Computed values

* vacuum-separated HfO₂ (112) slab containing 8 cation planes and constructed from the tetragonal structure (space group P42/nmc), indexed on a 3.6 × 3.6 × 5.2 Å cell, with 1 × (3 O replaced by 2 N) on each face per 36 Å² cell: LDA on r2SCAN+rVV10 geometries (remark: not checked against measurements) parent bulk phase energy with the monoclinic (P21/c) bulk set to zero 114.6 meV per cation